Calculated properties

Crystal; Space group; Case; Theory; Density of states within about 0.4 eV of the Fermi energy [states/eV per atom]
trigonal TaMoS2Se2; P3m1, trigonal; neutral Mo on the Ta site, 24-atom simulation cell, -1.5% equibiaxial strain parallel to (0001); r2SCAN+rVV10; 0.290